{"formula": "TaNi2Ru", "sg": "I4/mmm", "xc": "r²SCAN", "ε2 at 3 eV excluding the intraband (Drude) term": 29, "ε2 at 5 eV excluding the intraband (Drude) term": 11}
{"formula": "La4TaN5 (lanthanum tantalum nitride)", "sg": "I4, No. 79", "xc": "r²SCAN", "ε2 at 3 eV excluding the intraband (Drude) term": 3.2, "ε2 at 5 eV excluding the intraband (Drude) term": 8.6}
{"formula": "BaRh3", "sg": "R-3m", "xc": "r²SCAN", "ε2 at 0.5 eV excluding the intraband (Drude) term": 135, "ε2 at 0.75 eV excluding the intraband (Drude) term": 63, "ε2 at 1 eV excluding the intraband (Drude) term": 49, "ε2 at 1.25 eV excluding the intraband (Drude) term": 40, "ε2 at 1.5 eV excluding the intraband (Drude) term": 31, "ε2 at 2 eV excluding the intraband (Drude) term": 22}
{"formula": "MgZrCdTl", "sg": "Pmmm", "xc": "r²SCAN", "ε2 at 0.5 eV excluding the intraband (Drude) term": 25, "ε2 at 0.75 eV excluding the intraband (Drude) term": 24, "ε2 at 1 eV excluding the intraband (Drude) term": 20, "ε2 at 1.25 eV excluding the intraband (Drude) term": 20, "ε2 at 1.5 eV excluding the intraband (Drude) term": 19, "ε2 at 2 eV excluding the intraband (Drude) term": 19}
{"formula": "intermetallic TcRu3", "sg": "P6_3/mmc, No. 194", "xc": "r²SCAN", "ε2 at 0.5 eV excluding the intraband (Drude) term": 157, "ε2 at 0.75 eV excluding the intraband (Drude) term": 60, "ε2 at 1 eV excluding the intraband (Drude) term": 42, "ε2 at 1.25 eV excluding the intraband (Drude) term": 36, "ε2 at 1.5 eV excluding the intraband (Drude) term": 35, "ε2 at 2 eV excluding the intraband (Drude) term": 50}
{"formula": "W2Mo3Si3 (tungsten molybdenum silicide)", "sg": "Ibam, No. 72", "xc": "r²SCAN", "ε2 at 3 eV excluding the intraband (Drude) term": 20, "ε2 at 5 eV excluding the intraband (Drude) term": 12}
{"formula": "intermetallic CaMgCu", "sg": "P2_1/c, No. 14", "xc": "r²SCAN", "ε2 at 3 eV excluding the intraband (Drude) term": 3.7, "ε2 at 5 eV excluding the intraband (Drude) term": 3.2}
{"formula": "Sc6SiAs2S3", "sg": "C2/m", "xc": "r²SCAN", "ε2 at 3 eV excluding the intraband (Drude) term": 8.8, "ε2 at 5 eV excluding the intraband (Drude) term": 7.1}
{"formula": "intermetallic Y2Pt5Cu2Ga", "sg": "P4/mbm, No. 127", "xc": "r²SCAN", "ε2 at 0.5 eV excluding the intraband (Drude) term": 61, "ε2 at 0.75 eV excluding the intraband (Drude) term": 74, "ε2 at 1 eV excluding the intraband (Drude) term": 55, "ε2 at 1.25 eV excluding the intraband (Drude) term": 40, "ε2 at 1.5 eV excluding the intraband (Drude) term": 30, "ε2 at 2 eV excluding the intraband (Drude) term": 24}
{"formula": "Sr2Pd4Sb3", "sg": "Cmce", "xc": "r²SCAN", "ε2 at 0.5 eV excluding the intraband (Drude) term": 66, "ε2 at 0.75 eV excluding the intraband (Drude) term": 57, "ε2 at 1 eV excluding the intraband (Drude) term": 30, "ε2 at 1.25 eV excluding the intraband (Drude) term": 19, "ε2 at 1.5 eV excluding the intraband (Drude) term": 16, "ε2 at 2 eV excluding the intraband (Drude) term": 10}
{"formula": "intermetallic Zr3NiRu2Ga3", "sg": "P-62m, No. 189", "xc": "r²SCAN", "ε2 at 0.5 eV excluding the intraband (Drude) term": 63, "ε2 at 0.75 eV excluding the intraband (Drude) term": 43, "ε2 at 1 eV excluding the intraband (Drude) term": 29, "ε2 at 1.25 eV excluding the intraband (Drude) term": 27, "ε2 at 1.5 eV excluding the intraband (Drude) term": 34, "ε2 at 2 eV excluding the intraband (Drude) term": 22}
{"formula": "Ba2Pt4AuGe3 (barium platinum gold germanide)", "sg": "P-4m2, No. 115", "xc": "r²SCAN", "ε2 at 0.5 eV excluding the intraband (Drude) term": 64, "ε2 at 0.75 eV excluding the intraband (Drude) term": 43, "ε2 at 1 eV excluding the intraband (Drude) term": 28, "ε2 at 1.25 eV excluding the intraband (Drude) term": 19, "ε2 at 1.5 eV excluding the intraband (Drude) term": 18, "ε2 at 2 eV excluding the intraband (Drude) term": 12}